Calculated properties

[rev-vdW-DF2] SiHCl₃* dissociation into SiHCl₂* and Cl* on the Si-terminated (112) surface of tetragonal MoSi₂ with 14.5 preadsorbed F atoms per nm², simulation cell of 1.24 nm² in the surface plane (remark: this method missed its lab check on clean surfaces' barriers; the surface itself rearranges; the layer has a lower arrangement that the search missed; the layer rearranges into a higher form than its reference, and a lower one may exist; may include a further rebuilding of the surface): ETS − EIS, with the adsorbed reactant as initial state = 3.19 eV
[HSE06 on r2SCAN+rVV10 geometries] monoclinic P21/c phase of HfO₂ with 1.56% uncompensated vacancies on the O sublattice, in-plane lattice fixed to that of the (001)-oriented polar phase under 0% biaxial strain, own lowest-energy orientation, Hf₃₂O₆₃ supercell (remark: not checked against measurements): relative energy with respect to the ferroelectric Pca2_1 film = -53.0 meV per formula unit
[r2SCAN + T-matrix and Boltzmann transport] cubic diamond (C), Co_C, charge state -2, 3 unpaired electrons, free-carrier scattering neglected (remark: this method missed its lab check on dopants that give free carriers; leaves out scattering by the defect's spin or reorientation): kL (300 K, defect conc. 1e17 cm⁻³) = 2320 W/m·K, lattice thermal conductivity at 300 K for a defect concentration of 1 × 10¹⁸ cm⁻³ = 2160 W/m·K, lattice thermal conductivity (LTC) with 1 × 10^19 defects/cm^3 at T = 300 K = 1500 W/m·K, phononic thermal conductivity at 300 K with 1 × 10²⁰ defects per cubic centimeter = 573 W/m·K
[DD-PBE0] Cl interstitial in amorphous In₂O₃, at a site hosting a chloride anion at q = -1, Cl coordinated to two In (2.46 Å, 2.93 Å), EF = EC, ½Cl₂ reference (remark: a learned potential made the glass; not checked against measurements; one site in one model; includes a lasting rearrangement of the glass): ΔEf (charge -1) = -0.30 eV
[PBEsol on HSE06 geometries] wurtzite GaN, Mn_Ga-Zn_Ga, charge -1, spin 2, about Cs symmetry, nucleus: Zn with 4 N at 2.02 to 2.09 Å, part of the defect, 3.11 Å from the atom with the most spin (remark: the isotropic part lacks core polarization): ⁶⁷Zn Fermi contact parameter a = 2.45 MHz, ⁶⁷Zn anisotropic hyperfine constant b (A∥ = a + 2b) = -0.10 MHz
[HISS] near-interface In vacancy at Al₂O₃ on In-terminated InP(001), 6.5 Å into the InP from interface 1, the upper cation-terminated (001) face of InP against Al2O3, at a site bonded to 4 P, Fermi level at the VBM of InP, against tetragonal In (remark: one site in one model; the defect moves or rebonds away from this site; not converged with the cell's size; a hybrid's energy for a metal is a doubtful reference; not checked against measurements): ΔEf, charge state +1 = 2.78 eV
[RPBE on rescaled r2SCAN geometries] an extra C atom in amorphous W4N, in one cell, at the highest saddle of the easiest endless path, with nearby atoms W 2.01, W 2.07, W 2.24, W 2.24, W 2.54 Å away, without zero-point energy (remark: not checked against measurements; a cell of the glass isn't fully settled; the settled glass's own saddles weren't calculated, which makes the barrier unsure; for H in metallic glasses such barriers are mostly above the measured ones; a learned potential made the glass): apparent activation energy of permeation per atom, diamond reference = 1.04 eV, diffusion activation energy = 1.68 eV
[HSE06] Ge_2O≡Ge• dangling bond with added OH, near the Al₂O₃/Ge(001) interface, in the germanium layer, 0.2 Å away from interface 2 with Al₂O₃, bottom (001) face (remark: one site in one model; the passivant also bonds to other atoms): total spin magnetisation in charge state 0 = 0.00 Bohr magnetons
[ωB97M-V/C-PCM//B3LYP-D4] the aqueous cleavage of the Si-N bond of Si(SiH3)3-NHSiH3 (a cluster model of silicon-rich nitride) by F⁻, 3 further explicit waters, etchant at 1 mol/L, associative path (remark: this method missed its lab check; the vibrations don't confirm a saddle; ωB97M-V's Si-N barriers are far below those from measured etch rates): ΔG‡(25 °C, largest rise from reactants or any earlier minimum) = 79.0 kJ/mol, log10 of the per-bond transition state theory rate in s⁻¹ at 25 °C in 1 M etchant = -1.1
[binary-encounter-Bethe (BEB) theory on G0W0 levels//ωB97X-D3(BJ)] gaseous WCp(CO)(NO), name: carbonyl(cyclopentadienyl)(nitrosyl)tungsten (remark: not checked against measurements; a ground state's spin is unsure): ⟨σ_ion v⟩ for Maxwellian electrons at kT_e = 2 eV = 1.7e-15 m³/s, ⟨σ_ion v⟩ for Maxwellian electrons at kT_e = 3 eV = 9e-15 m³/s, ⟨σ_ion v⟩ for Maxwellian electrons at kT_e = 5 eV = 4.4e-14 m³/s, ⟨σ_ion v⟩ for Maxwellian electrons at kT_e = 10 eV = 1.9e-13 m³/s
[r2SCAN+rVV10] non-crystalline SiC hydrogenated to 42 at.% H (cell formula Si₄₀C₄₄H₆₀), reaction Si-C + HCl → Si-Cl + H-C of one molecule with one Si-C bond, at one 1.88 Å bond picked for a low transition state, with the attacked Si bonded to 3 C and 1 Si, and the leaving C to 2 H and 2 Si at angles of 111°, 111° and 112° to the bond, before the molecule comes (remark: the glass is a bond-switching model): net Bader charge of the silicon atom under attack = 2.12 e, partial charge (Bader) on the leaving C = -1.38 e
[r2SCAN] a-InGaZnO (In:Ga:Zn = 3:1:2), Ga atom (bonded to 4 O; 2.62 Å from the defect) at an O vacancy with one H 2.1 Å away (charge -1; as H on metal; the missing O was bonded to 3 In; the metals nearest to the vacant site are In at 1.8 Å, In at 2.1 Å, In at 2.5 Å, In at 3.7 Å and In at 3.7 Å) (remark: such values missed their lab check; a learned potential made the glass; the structure isn't a minimum in HSE06; it may ionize in a larger cell; metals trap two of the electrons, and in HSE06 such forms are almost never as stable as charge +1; the sign means little, as η is near 1): C_Q(⁷¹Ga) = -13.8 MHz, quadrupole asymmetry parameter η = 0.94
[LAK on r2SCAN geometries] amorphous In-Ga-O with In:Ga = 2:1, In atom (bonded to 6 O at 2.10 to 2.30 Å), pristine, quenched model 6 (remark: such values missed their lab check, which had only other elements; a learned potential made the glass): ¹¹⁵In C_Q = 175 MHz
[r2SCAN] InAlP₂ (space group P-4m2) in which Cd replaces 6.25% of the In atoms (6.8×10²⁰ cm⁻³), ordered alloy supercell, periodic charge-neutral doping, pristine r2SCAN lattice constants (remark: not checked against measurements): mean linear strain ε_lin if the fixed-cell constraint were released = -0.018 %, relative c-axis expansion expected on cell optimization = 0.357 %, eigenstrain perpendicular to the c axis = -0.205 %, solute lattice expansion coefficient (linear strain per solute number density) = -0.26 Å^3, calculated strain-induced band-gap shift (dopant lattice strain only) = -0.020 eV
[r2SCAN] amorphous LaAlO₃ with one added Sn atom, charge state q = 0, lowest-energy site per supercell, averaged over supercells (remark: not checked against measurements; a learned potential made the glass): incorporation energy with respect to bulk Sn = 2.44 eV, incorporation energy relative to an isolated Sn atom = -0.69 eV
[r2SCAN] amorphous Ga-Zn oxide (Ga:Zn = 1:1), Ga atom (bonded to 4 O; 3.22 Å from the defect) at an O vacancy holding one H (charge -1; as H on metal; the missing O was bonded to 1 Ga and 3 Zn; nearest metals Zn at 1.7 Å, Zn at 1.9 Å, Ga at 2.2 Å, Zn at 2.6 Å and Ga at 3.2 Å) (remark: such values missed their lab check; a learned potential made the glass; metals trap two of the electrons): C_Q(⁷¹Ga) = 15.4 MHz, quadrupole asymmetry parameter η = 0.66
[RPBE at r2SCAN's lattice] hexagonal La2O3 (P-3m1), Si on La's site next to Si on La's site, charge 0, C1 but nearly Cs symmetry: ⟨d(Si–O)⟩ (4 neighbors, defect Si with the smaller minimum Si–O distance) = 1.670 angstrom, average distance to 2 neighbouring O atoms from the defect Si whose closest O is further away = 1.739 angstrom
[r2SCAN] amorphous In-Zn-O with In:Zn = 1:2, O atom (bonded to 4 Zn; 3.52 Å from the defect) at interstitial H (charge +1; as a hydroxyl; nearest metals Zn at 2.4 Å, Zn at 2.5 Å, Zn at 2.6 Å, In at 2.7 Å and Zn at 3.0 Å) (remark: such values missed their lab check; a learned potential made the glass): electric quadrupole coupling constant C_Q of the O-17 nucleus = 2.19 MHz, quadrupole asymmetry parameter η = 0.38
[harmonic transition-state theory on r2SCAN+rVV10//rev-vdW-DF2] loss of one I atom from adsorbed CH₃CH₂I to the Ru(0001) surface, leaving C₂H₅* and I*, at a chlorine precoverage of 5.9 atoms per nm², simulation cell of 1.02 nm² in the surface plane (remark: the same calculation in rev-vdW-DF2 missed its lab check on clean surfaces' barriers; any barrier to entering the layer is left out): log10 of the reactive sticking coefficient at 300 °C, neglecting site blocking by the layer = -2.0
[RPBE//rev-vdW-DF2] formation of C₂H₅* and I* from CH₃CH₂I* on the Ir(111) slab with Cp preadsorbed at a surface density of 1.9 nm⁻², simulation cell of 1.61 nm² in the surface plane (remark: the layer has a lower arrangement that the search missed; further bonds break past the saddle; the reactant is unbound in this method, so this means little): ETS − EIS, with the adsorbed reactant as initial state = 0.47 eV
[LDA] periodic (111) heterostructure of alternating CaTiO₃ and CaHfO₃ perovskite layers, 2 and 2 cation planes in turn, stress-free, space group Pc, pseudocubic axes a ≤ b ≤ c, single domain at 0 K and fixed strain (remark: the same calculation in r2SCAN+rVV10 missed its lab check; r2SCAN+rVV10 overestimates undoped CaTiO3's permittivity): minimum eigenvalue of the total (electronic + ionic) dielectric tensor = 49.4, principal static dielectric constant ε2 (ε1 ≤ ε2 ≤ ε3) = 57.4, maximum principal static relative permittivity = 65.4
[DD-r2SCAN] β-Ga2O3 (C2/m), Ca on Ga's site next to a vacancy of O, on the O site with 3 Ga neighbours at a mean 1.91 Å and the Ga site with 6 O neighbours at a mean 2.00 Å, net spin 1 μB at charge 0 and 0 μB at charge -1, in a metastable form at charge -1 (remark: one charge is never the lowest (negative U); such values missed their lab check): E_rel (q = 0, from the q = -1 geometry) = 1.48 eV, S (q = 0, from the q = -1 geometry) = 54, effective vibrational quantum ħΩ at charge 0 along the generalized coordinate Q between charge states 0 and -1 = 24 meV, E_rel (q = -1, from the q = 0 geometry) = 1.25 eV, S (q = -1, from the q = 0 geometry) = 45, effective vibrational quantum ħΩ at charge -1 along the generalized coordinate Q between charge states 0 and -1 = 23 meV
[optB88-vdW//rev-vdW-DF2] the reaction Al(CH3)2Cl* → Al(CH3)Cl* + CH3* on Al/Ni-terminated NiAl(110) precovered with 8.5 CO per nm², 0.94 nm² cell (remark: the same calculation in rev-vdW-DF2 missed its lab check on clean surfaces' barriers; the barrier may be too high, as the path starts above the reactants' lowest state; it binds differently on the clean surface): change in transition-state energy from the clean surface, with both energies relative to the gas = 0.88 eV
[r2SCAN (VASP)] Si (P6₃/mmc), interstitial Li at the (0001) I3 (T2) stacking fault, charge state +1: Bader partial charge of lithium at the most energetically favourable position within or adjacent to the fault = 0.9 e, closest lithium–silicon contact at the energetically preferred site in or adjoining the fault = 2.561 angstrom, Bader charge of Li far from the fault = 0.9 e, shortest nearest-neighbour distance d(Li–Si) at a site remote from the fault = 2.555 angstrom